Calculated properties

At the r²SCAN level, AgCuCdGeSe₂S₂ (space group C2) shows a mean distance from Se to its 4 nearest neighbours of 2.527 Å and a mean distance from S to its 4 nearest neighbours of 2.413 Å.
According to rev-vdW-DF2, CaPd2As4 (space group I4/mmm) has an energy of formation of -0.3 eV per atom.
At the HSE06 level, K₂Li₄AsSb (space group Pmm2) shows a calculated smallest direct gap of 1.389 eV.
According to LDA, intermetallic CuAu₂Ag₆Sn₃ (space group C2/m) has a calculated band gap of 0.0 eV.